First-principles data

Formula	Space group	Case	Theory	Volume [Å³/atom]
Ga3AlAsSb3	P3m1	-1% biaxial strain in the (10-10) plane	DFT-PBE	28.1